Computed values

Crystal	Space group	System	Functional	Remark	Result
Ca3Fe2O5	C2, No. 5	-	r2SCAN+U	the magnetic order is undecided	maximum on-site magnetic moment 3.44 μB; magnetization 0.00 T; magnetic energy difference ΔE = E_other − EFM (lowest-energy other order) -6 meV per magnetic atom
Ca3Cu2Zn2P4	P-3m1	-	PBE	-	formation energy per atom -0.81 eV/atom
Te2Cl	C2/m, No. 12	-	HSEsol	-	calculated energy band gap 1.24 eV
ThCr2Si2-type LaCo2Si2	-	-	r2SCAN	-	bulk modulus K 121 GPa
2H-NbSe2	P63/mmc, No. 194	-	vdW-DF-cx	-	energy barrier for interlayer sliding 4.35 meV/Å²; energy barrier for interlayer sliding at the more resistant gap if two exist 4.35 meV/Å²
SrSe7O15	Pm, No. 6	-	r2SCAN+rVV10	-	atomic volume 14.5 Å3/atom
Hg3S2F2	I213, No. 199	ion: F, by: vacancy, directions: 1	r2SCAN (on a learned potential's structures, which DFT didn't relax again where its forces were small, with any size correction from that potential's own relaxations)	-	F migration energy Em (vacancy mechanism) 0.31 eV
AcCoO3	R-3c	-	r2SCAN	-	formation energy per atom -2.53 eV/atom